Crystal, Case, Method, Remark, ΔSBH for electrons (doped − undoped) [eV]
N replacing Si at the interface between C49-TiSi2(021) and Si(110), 0.6×10¹⁴ cm⁻², r2SCAN, another sort of site lies lower; an idealized interface; this method failed its lab check, -0.07
C in place of Si at the interface of HfSi2(010) on Si(001), 0.42×10¹⁴ per cm², r2SCAN, another sort of site lies lower; an idealized interface; this method failed its lab check, 0.03
Al-doped CoSi2/Si(001) interface with a half-filled Co plane (Al on Si site), 0.84×10¹⁴ cm⁻², r2SCAN, an idealized interface; this method failed its lab check, 0.00
Si→As substitution at the MoSi2(110)/Si(001) junction interface, 1.12×10¹⁴ cm⁻², HSE06, an idealized interface; the same calculation in r2SCAN failed its lab check, -0.02